Calculated properties

strontium indium lead chloride SrIn₂PbCl₆ (R3), on the lattice of CaIn2PbCl6
functional: mBJ
calculated minimum vertical band gap: 3.763 eV

barium titanium zirconium oxide Ba₂TiZrO₆ (Amm2)
functional: DD-PBE0
calculated minimum vertical band gap: 4.961 eV

magnesium mercury telluride MgHg₆Te₇ (R3m)
functional: hybrid DFT (HSE06)
calculated minimum vertical band gap: 0.170 eV

S₄SnTe (P2/m)
functional: r2SCAN+rVV10
calculated minimum vertical band gap: 1.296 eV

Mg₄S₂Se₃Zn (Imm2), +1.5% biaxial strain in the (001) plane, other dimensions held
functional: hybrid DFT (HSE06)
calculated minimum vertical band gap: 3.481 eV

Ba2PtO4 (Cmmm)
functional: PBE0-1/3
calculated minimum vertical band gap: 3.799 eV

BaSi6N8O (Imm2), at 3 GPa
functional: hybrid DFT (HSE06)
calculated minimum vertical band gap: 5.676 eV

CdIn4P4Se (R3m), +2.4% shear strain between [1-100] and [11-20]
functional: GW (G0W0 from r2SCAN)
calculated minimum vertical band gap: 1.150 eV

Fr2NaH3 (I4/mmm)
functional: DD-r2SCANH
calculated minimum vertical band gap: 4.726 eV

HfSSe (P3m1)
functional: HSE06+D3(BJ)
calculated minimum vertical band gap: 1.769 eV

Mg4ZnS5 (R3m)
functional: r2SCAN+D4
calculated minimum vertical band gap: 3.289 eV

thallium gallium aluminum phosphide TlGa₃Al₂P₆ (P3m1)
functional: DD-r2SCANH
calculated minimum vertical band gap: 1.463 eV

barium aluminum tantalum oxide Ba₂AlTaO₆ (Fm-3m)
functional: AM05
calculated minimum vertical band gap: 3.603 eV

mercury selenide HgSe (P3₂21), -1.5% uniaxial strain along [1-100]
functional: MGGAC
calculated minimum vertical band gap: 1.954 eV
expt.: unstrained HgSe (F-43m): band gap 0.0 eV (zero-gap material)

anticotunnite Li₂O
functional: hybrid DFT (HSE06)
calculated minimum vertical band gap: 7.407 eV

S₃Se₂TeTi₃ (R3), on the lattice of Hf3S3Se2Te
functional: HSE06+D3(BJ)
calculated minimum vertical band gap: 0.727 eV

ordered Mg₀.₈Zn₀.₂O (Immm), at 6 GPa
functional: hybrid DFT (HSE06)
calculated minimum vertical band gap: 5.753 eV

CaAgAs (P63mc), on the lattice of CaAgSb
functional: r2SCANh
calculated minimum vertical band gap: 0.426 eV

yttrium gallium selenide YGaSe₂ (R-3m)
functional: DFT (r2SCAN)
calculated minimum vertical band gap: 1.750 eV

rubidium gold silver telluride Rb₂AuAgTe₂ (C2/m)
functional: PBE0
calculated minimum vertical band gap: 3.013 eV

yttrium niobium selenide YNbSe₄ (C2/c)
functional: DFT (r2SCAN)
remark: doubtful: the gap is so narrow that the bands may be crossed or inverted
calculated minimum vertical band gap: 0.361 eV

ordered Ge₀.₅Si₂.₅N₄ (F-43m), at 4 GPa
functional: DD-r2SCANH
calculated minimum vertical band gap: 5.573 eV

indium gallium phosphide InGa₆P₇ (Imm2)
functional: vdW-DF2
calculated minimum vertical band gap: 0.497 eV

Hg₂SeTe₃Zn₂ (P3m1), -1.6% biaxial strain in the (10-10) plane
functional: hybrid DFT (HSE06)
calculated minimum vertical band gap: 0.373 eV
elastic strain energy: 4.250 meV atom⁻¹
avg. in-plane stress (+ = tension): -1.359 GPa

CaSnSeTe (Pmm2), on the lattice of SrSnSeTe
functional: HSEsol
calculated minimum vertical band gap: 0.951 eV

ordered BaTe₀.₂₅Se₀.₇₅ (R-3m)
functional: TASK
calculated minimum vertical band gap: 3.416 eV

FLuTe (R-3m)
functional: mBJ
calculated minimum vertical band gap: 1.811 eV

CaClCsS (R3m)
functional: DD-PBE0
calculated minimum vertical band gap: 5.225 eV

calcium mercury chloride CaHgCl₂ (R-3m), +3.38% shear strain between [0001] and [11-20]
functional: WC
calculated minimum vertical band gap: 3.411 eV

Be₃Cd₃Se₄Te₂ (P3m1)
functional: r2SCANh
calculated minimum vertical band gap: 1.361 eV

In3Ga2AsP4 (Imm2)
functional: HSEsol
calculated minimum vertical band gap: 1.305 eV

ilmenite-type O₃SiZn
functional: GW (G0W0 from HSE06)
calculated minimum vertical band gap: 7.192 eV